First-principles data

- NaTl2YCl6 in R-3: r2SCAN+rVV10 electron band mass 0.75 m₀
- ZnP4O11 (zinc ultraphosphate) in P-1: r²SCAN mean Bader charge on zinc atoms 1.52 e, mean Bader charge on phosphorus atoms 3.88 e, mean Bader charge on oxygen atoms -1.55 e